Computed values

1. a-HfO2 with an OH site density of 6.7 sites/nm², reaction O-H* + HfCp(NMe2)3 → O-Hf(C5H5)(NMe2)2* + HNMe2 (HfCp(NMe2)3 = (cyclopentadienyl)tris(dimethylamido)hafnium) at a full inhibitor layer of acetic acid (bound by AcOH + OH* → C2H3O2* + H2O; 6.7 per nm²), less one molecule per cell,, 1.19 nm² of surface per supercell: ωB97M-V//r2SCAN+rVV10 (remark: not checked against measurements; a surface atom is drawn up, over an unknown barrier; one patch of a glass that a learned potential made; other bonds change too; the separated products may be too high) reaction energy including product desorption, relative to the separated reactants -0.20 eV
2. reaction Ni(Cp)* + H* → Ni* + CpH* on Si-terminated NiSi2(111): r2SCAN+rVV10//rev-vdW-DF2 (remark: this method puts whole depositions too far uphill) reaction energy E_rxn, non-interacting separate adsorbates -0.03 eV
3. (100)-(2×1) Si0.5Ge0.5 with one H on each dimer atom, etch step (*Ge)2(*GeH)SiH + H(g) → (*Ge)2SiH2 + *GeH• (H• breaking the Si-Ge dimer bond, from the Si side), Si site with initial d(Si–H) = 1.49 Å and d(Si–Ge) = 2.38, 2.39, 2.44 Å, 1.22 nm² supercell: RPBE//r2SCAN+rVV10 (remark: not checked against measurements; one random arrangement of the alloy) E(product) − E(separated reactants) -1.28 eV
4. a-SiC:H with 42 at.% H (modeled as Si40C44H60), reaction Si-CH3 + NH3 → Si-NH2 + CH4 of one molecule with one Si-CH3 bond, attack at Si in 4-fold C coordination, breaking a typical 1.89 Å bond to C, which has 3 H and 1 Si nearest neighbors and bond angles of 104°, 109° and 122° with that bond: r2SCAN+rVV10 (remark: this method missed its lab check on reaction energies; the glass is a bond-switching model) ΔE_rxn (vs. free molecule + empty glass, by-product removed to the gas phase, negative = favourable) -0.76 eV